Calculated properties

Crystal  Symmetry  Method  Remark  Mixing enthalpy with respect to Pm YScTa2Ir4Sb4 and Pm YScTa2Ir4P4 [meV atom⁻¹]
YScTa2Ir4SbP3  Pm  TPSS  doubtful: it includes the strain energy of another functional's geometry  21.83